Within PBEsol+D3, In₂SeS (space group P6₃mc) is found to have a compression modulus of 37 GPa.
Within CHGNet 0.3.0+D3(BJ) (machine-learned potential), rhombohedral BaTiO3 (space group R3m) (-1.6% uniaxial strain along [0001]) is found to have an elastic strain energy of 2.287 meV per atom and a uniaxial stress (tension positive) of -3.439 GPa.